r2SCAN-D4//ωB97X-D3(BJ) run on MgCl + F⁺ + 2e⁻ channel in the electron ionization of gas-phase MgFCl (remark: not checked against measurements) finished: thermodynamic threshold energy at 0 K = 23.38 eV
B2GP-PLYP-D3(BJ)//ωB97X-D3(BJ) run on dissociative attachment process e + Ru(O)H2 → H⁻ + Ru(O)H in the gas phase (remark: not checked against measurements) finished: thermodynamic threshold energy at 0 K = 2.21 eV
PBE0-D3(BJ)//ωB97X-D3(BJ) run on PtF5 + F⁺ + 2e⁻ channel in the electron ionization of gas-phase PtF6 (remark: not checked against measurements) finished: thermodynamic threshold energy at 0 K = 19.61 eV
r2SCAN-D4//ωB97X-D3(BJ) run on formation of rearranged Cu(OAc)⁻ and neutral OAc by DEA to gaseous Cu(OAc)2 (remark: not checked against measurements) finished: thermodynamic threshold energy at 0 K = 2.46 eV
ωB97M-V//ωB97X-D3(BJ) run on gas-phase EI fragmentation GeH2(C2H4) + e⁻ → [GeH(C2H4)]⁺ + H + 2e⁻ (remark: not checked against measurements) finished: thermodynamic threshold energy at 0 K = 9.67 eV
ωB97M-V//ωB97X-D3(BJ) run on the gas-phase dissociative ionization e⁻ + ZnCl2(py) → ZnCl2 + pyridine⁺ + 2 e⁻, py: pyridine (remark: not checked against measurements) finished: thermodynamic threshold energy at 0 K = 10.21 eV
PBE0-D3(BJ)//ωB97X-D3(BJ) run on gas-phase dissociative electron attachment e⁻ + InMe2(SiMe3) → InMe2⁻ + SiMe3 (remark: not checked against measurements) finished: thermodynamic threshold energy at 0 K = 1.39 eV
ωB97M-V//ωB97X-D3(BJ) run on gas-phase dissociative ionization e⁻ + ZnCl2(py) → ZnCl2⁺ + pyridine + 2 e⁻, py: pyridine (remark: not checked against measurements) finished: thermodynamic threshold energy at 0 K = 12.83 eV
ωB97M-V//ωB97X-D3(BJ) run on the gas-phase dissociative electron attachment e⁻ + MoCl(NMe2) → Mo(NMe2)⁻ + Cl (remark: not checked against measurements) finished: thermodynamic threshold energy at 0 K = 3.93 eV
CCSD(T)//ωB97X-D3(BJ) run on gas-phase dissociative ionization e⁻ + SiEt(OMe)2 → Si(OMe)2⁺ + C2H5 + 2 e⁻ (remark: not checked against measurements) finished: thermodynamic threshold energy at 0 K = 10.10 eV
r2SCAN-D4//ωB97X-D3(BJ) run on Hf(NH2) + Cl⁺ + 2e⁻ channel in the electron ionization of gas-phase HfCl(NH2) (remark: not checked against measurements; the spin-orbit correction may lower a closed shell slightly too much) finished: thermodynamic threshold energy at 0 K = 18.34 eV
ωB97M-V//ωB97X-D3(BJ) run on GaI2⁻ formation by electron attachment to gas-phase GaClI2 with loss of a neutral chlorine atom (remark: not checked against measurements) finished: thermodynamic threshold energy at 0 K = 0.75 eV